Calculations on the reaction Ru(tmm)(CO)3 → Ru(tmm)(CO)2* + CO (Ru(tmm)(CO)3 = tricarbonyl(trimethylenemethane)ruthenium) at a full inhibitor layer of acetic acid (bound by AcOH + OH* → C2H3O2* + H2O; 3.4 per nm²) on amorphous SiO2 with 4.1 OH per nm² (1.45 nm² cell) with rev-vdW-DF2//r2SCAN+rVV10 (remark: not checked against measurements; from a constrained structure, not a true saddle; one patch of a glass that a learned potential made; the constraint may raise the top; the slab has a lower form) yield an energy of the transition state with respect to the separated reactants of 1.66 eV, an E$_{TS}$ − E$_{IS}$, with the adsorbed state as initial state (IS) of 2.19 eV and a change in transition-state energy due to the inhibitor (inhibited − uninhibited, most favorable site on each) of 0.57 eV.